Calculated properties

ZrSiO4 (#141), Rh_Zr, 1 in 6; mBEEF; M_tot per cell 3 μB; largest local magnetic moment (spin contribution) 1.918 μB
V5Ge (Cmmm), (100) surface, 10.3 Å film; BLYP; calculated band gap 0.00 eV